DFT results

DD-r2SCAN gives substitutional sulfur on the oxygen site in monoclinic HfO2 (on the O site with 3 Hf neighbours at a mean 2.08 Å, net spin 0 μB at charge +6 and 1 μB at charge +5, in a metastable form at charge +6) (remark: it has rearranged away from the named sites; the same atoms are lower as another defect; one charge is never the lowest (negative U); an unsure charge correction; such values missed their lab check) a reorganisation energy λ for q = +6, starting at the q = +5 equilibrium geometry of 2.30 eV and a reorganisation energy λ for q = +5, starting at the q = +6 equilibrium geometry of 2.80 eV.
r2SCAN predicts that interstitial Ag in alpha-quartz SiO2 (P3221) (net spin 1 μB at charge 0 and 0 μB at charge -1, in a metastable form at charge -1) (remark: one charge is never the lowest (negative U); such values missed their lab check) has a reorganisation energy λ for q = 0, starting at the q = -1 equilibrium geometry of 1.28 eV, an electron–phonon coupling strength (Huang–Rhys factor) in charge state 0, from the geometry of charge state -1 of 32, an effective harmonic phonon energy of the q = 0 potential energy curve in the 0/-1 configuration coordinate diagram of 32 meV, a reorganisation energy λ for q = -1, starting at the q = 0 equilibrium geometry of 1.27 eV, an electron–phonon coupling strength (Huang–Rhys factor) in charge state -1, from the geometry of charge state 0 of 29 and an effective harmonic phonon energy of the q = -1 potential energy curve in the 0/-1 configuration coordinate diagram of 36 meV.